Simulation summary

Fe2Ni12AlGa in I4/mmm by DFT (PBEsol) => mixing energy relative to FeNi6Ga and FeNi6Al in the P4/mmm structure 0.884 meV per atom